r2SCAN with HSE06 band edges gives Mo on Si's site in 4H-SiC (P63mc) (on the 2a site with 4 C neighbours at a mean 1.88 Å) a no-phonon line energy for electron trapping by the defect in charge state +1 of 1.77 eV, a relaxation energy for electron capture in charge state +1 of 0.30 eV, a mean phonon energy ħω for electron capture at q = +1 of 93 meV, a lower-bound Huang-Rhys factor for capture of an electron by the defect with charge +1 of 3.2, a classical electron capture barrier for charge state +1 of 1.81 eV and an emission FWHM at room temperature for electron capture in charge state +1 of 0.40 eV.